DFT results

gaseous AcOnBu, name: butyl acetate by PBE0-D3(BJ)//ωB97X-D3(BJ) (remark: not checked against measurements; not a one-electron transition, so may not be a spectrum's first strong band; the ion is at best metastable) => vertical detachment energy (VDE) of the anion as a loosely bound fragment complex 3.48 eV
alpha-quartz SiO₂, complex formed by substitutional boron on the silicon site and substitutional fluorine on the oxygen site, charge -1, spin 1/2, about C1 symmetry, nucleus: F with 1 B at 1.48 Å, part of the defect, 2.1 Å from the atom with the most spin by hybrid DFT (HSE06) (remark: this charge is never the stable one) => integrated spin magnetization in the atom's Voronoi volume 0.107 electrons, s-orbital spin population in the atom's PAW sphere 0.010 electrons, local p-channel spin population (PAW-sphere projection) 0.049 electrons